Calculated properties

bilayer of GaSe-type GaInS2 (S-Ga-In-S from the bottom) on HfSe2 in AbC AbbA stacking, bottom-up stacking notation, uppercase anions, strained into a commensurate 1×1 cell by LDA (remark: not checked against measurements) → interlayer gap Δz between the interfacial atomic planes 2.845 angstrom, electrostatic potential difference (vacuum above minus vacuum below) -353.9 mV, rigid-layer shear (C) mode frequency 18.7 1/cm, interlayer breathing mode frequency in the rigid-layer approximation 30.2 1/cm
AbC AcB-stacked PtSSe on HfS2, with PtSSe ordered S-Pt-Se from the bottom, bottom-up stacking notation, uppercase anions, strained into a commensurate 1×1 cell by r2SCAN+rVV10 (remark: not checked against measurements) → interlayer gap Δz between the interfacial atomic planes 3.008 angstrom, electrostatic potential difference (vacuum above minus vacuum below) 662.7 mV, rigid-layer shear (C) mode frequency 15.5 1/cm, interlayer breathing mode frequency in the rigid-layer approximation 30.1 1/cm, areal density of electrons transferred from the bottom to the top layer 1.98 ×10¹² cm⁻²
a bilayer of SnSSe (S-Sn-Se from the bottom) on GaSe in AbbA BaC stacking, sites lettered from the bottom, anions in capitals, strained to a common lattice by optB86b-vdW (remark: not checked against measurements; sensitive to the choice of valence shells) → interlayer gap Δz between the interfacial atomic planes 3.076 angstrom